We ran DFT-r2SCAN on CaCdSi₂O₆ [C2/c, monoclinic] (remark: without LO-TO splitting) and found that its highest Γ-point phonon frequency is 1066 cm^-1.

Measurements on AuCl (orthorhombic) find a density of 7.6 g/cm³ (298 K). We ran r2SCAN+D3(BJ) on AuCl [P42/ncm] and found that its density is 7.893 g/cm^3, its unit-cell parameter a is 4.264 Å and its c is 10.76 Å.

We ran SevenNet-l3i5 (machine-learned potential) on FeCoNi2B2 [Fmm2] (+1.5% shear strain between [100] and [010]) and found that its strain energy per atom is 0.599 meV/atom and its shearing stress is 1.464 GPa.

We ran DFT-PBE on Li₆CS [P-6m2, hexagonal] (+3% biaxial strain in the (0001) plane) and found that its V/N is 13.2 Å³ per atom.